compound & symmetry & theory & result \\
\hline
C14H11DyN2O11 & P-1 & r2SCAN+rVV10 & hole effective mass at 12° from the normal to the ac plane 27 mₑ; hole eff. mass (13° from bc-plane normal) 42 mₑ \\
LaAu3Si2 & C2/m & r²SCAN & volume-normalized absorption cross section of a small nanosphere in water (400–700 nm) 17 μm²/μm³; volume-normalized absorption cross section of a small nanosphere in water (700–1350 nm) 5.6 μm²/μm³ \\
Ba3AsI2 & C2/m & HSE06 & calculated band gap 0.00 eV \\
NbNi7As2 & I4/mmm & r²SCAN & magnetization 0.092 T; spin polarization P at the Fermi energy 28 % \\
Ti4PdAu & P4/mmm & r²SCAN & imaginary part of the interband dielectric function at 0.5 eV 47; imaginary part of the interband dielectric function at 0.75 eV 48; imaginary part of the interband dielectric function at 1 eV 30; imaginary part of the interband dielectric function at 1.25 eV 34; imaginary part of the interband dielectric function at 1.5 eV 37; imaginary part of the interband dielectric function at 2 eV 28 \\
Mg2ZnWO6 & R3 & r²SCAN & stiffness matrix element C11 276 GPa; stiffness matrix element C12 109 GPa; stiffness matrix element C13 81.0 GPa; stiffness matrix element C33 258 GPa; stiffness matrix element C44 75.3 GPa; stiffness matrix element C14 11.7 GPa \\
C9H6S2 & P-1 & r2SCAN+rVV10 & stiffness matrix element C24 -3.1 GPa; stiffness matrix element C25 0.3 GPa; stiffness matrix element C26 5.9 GPa; stiffness matrix element C34 -4.4 GPa; stiffness matrix element C35 2.0 GPa; stiffness matrix element C36 -1.4 GPa \\
LaNiAgSi2 & P4/nmm & r²SCAN & spectral width of the hyperbolic regime 0.00 eV; average interband contribution to Im(ε) in the 800–2500 nm range 24 \\
SrSbS2F & P4/nmm & r2SCAN+rVV10 & conduction-band effective mass parallel to the ab plane 0.084 mₑ; electron effective mass me* along the c direction 5.1 mₑ \\
Ba2Pt3Sn5 & Ibam & r²SCAN & formation energy from the elements -0.79 eV/atom \\
YHfCu4 & P4/mmm & r²SCAN & stiffness matrix element C11 140 GPa; stiffness matrix element C12 101 GPa; stiffness matrix element C13 91.3 GPa; stiffness matrix element C33 179 GPa; stiffness matrix element C44 45.0 GPa; stiffness matrix element C66 90.3 GPa \\
K3FeAs2O6 & P-3m1 & r2SCAN+U & cell volume per atom 15.6 Å³/atom \\
NaAcOsO6 & P312 & r²SCAN & cell volume per atom 14.9 Å³/atom \\
Rb3U2PuTe6 & C2/m & r2SCAN+rVV10 & energy above the hull (EAH) 0.0 meV atom⁻¹; cohesion energy 4.09 eV/atom; crystal density 6.22 g/cm3 \\
YPt3Zn2 & P6/mmm & r²SCAN & plasma energy 4.90 eV; Fermi-surface rms average of vF 5.97 ×10⁵ m/s; ρλ 13.9 ×10⁻¹⁶ Ω m²; lowest Drude plasma frequency 3.74 eV; ωp,max 6.64 eV; ρ × λ (best axis) 8.93 ×10⁻¹⁶ Ω m² \\
Ca2PtGa12 & P4/mmm & r²SCAN & volume-normalized absorption cross section of a small nanosphere in water (400–700 nm) 11 μm²/μm³; volume-normalized absorption cross section of a small nanosphere in water (700–1350 nm) 4.5 μm²/μm³ \\